Computed values

monoclinic PbZrO$_3$ (space group P2$_1$/c, No. 14), (001) slab, 11.3 Å thick
functional: r²SCAN
surface energy: 0.6 J/m²

La5Pt2Sn (space group Fmmm), neutral Sn-on-Pt antisite (site 2 of 2), 32-atom cell
functional: rev-vdW-DF2
density of states within about 0.4 eV of the Fermi level: 1.078 states/eV per atom

HfZrInAl (space group P4mm)
functional: PBEsol
density of states within about 0.4 eV of the Fermi level: 0.669 states/eV per atom

tetragonal Ag$_2$AlBO$_4$ (space group I-4, No. 82), (100) slab, 7.2 Å thick
functional: HSE12s
calculated smallest direct gap: 2.985 eV

Ti4GaN2 (space group Cmcm), O substituting for N, 12.5% O
functional: r2SCAN+SOC
density of states within about 0.4 eV of the Fermi level: 0.469 states/eV per atom

orthorhombic KSn$_2$I$_5$ (space group Fmmm, No. 69), In on the Sn site, 1-in-8 replacement
functional: r²SCAN
lattice constant c: 15.72 Å
mean distance from the doped site to its 8 nearest neighbours: 3.396 Å
change in volume per atom: 0.045 %

tetragonal AuAg$_2$S$_2$ (space group I4/mmm, No. 139)
functional: LDA
density of states within about 0.4 eV of the Fermi level: 0.221 states/eV per atom

rhombohedral PbRu$_2$TiO$_6$ (space group R3, No. 146)
functional: PBEsol+DMFT
largest lasting moment of a d shell in the paramagnet: 0.788 μB
largest instantaneous moment of a d shell: 1.461 μB

trigonal Cd$_9$Al$_2$Zn$_{13}$O$_{24}$ (space group P31m, No. 157), middle pair
functional: LDA
remark: doubtful
net spin moment of the cell: 0.000 μB

tetragonal La$_3$ZnIn$_2$ (space group P4/mmm, No. 123)
functional: HSE06
remark: doubtful: it includes the strain energy of another functional's geometry
formation energy: -0.5 eV per atom

trigonal ZnS (space group P3m1, No. 156), Zr on the Zn site (site 1 of 8), 1-in-24 replacement
functional: vdW-DF2
remark: doubtful: the moment doesn't fit the electron count, so bands are partly filled on this k-mesh
net spin moment of the cell: 1.875 μB
largest spin moment on one atom: 1.044 μB

orthorhombic SrV$_3$O$_7$ (space group Pmmn, No. 59)
functional: DSH
remark: doubtful
calculated widest gap near the Fermi level: 5.997 eV